DFT results

DFT-LDA run on rutile TiO2 with 1 Ga for Ti and 1 Cl for O in 16 formula units, lowest arrangement found, stress-free, space group Cm, the ideal rutile cell's axes a ≤ b (remark: the same calculation in PBEsol on the r2SCAN+rVV10 structure missed its lab check; the rutile cell can't hold a distortion that may lower it) finished: electronic contribution to the permittivity along a = 6.86, high-frequency dielectric constant along b = 6.86, cc component of the high-frequency dielectric tensor ε∞ = 8.29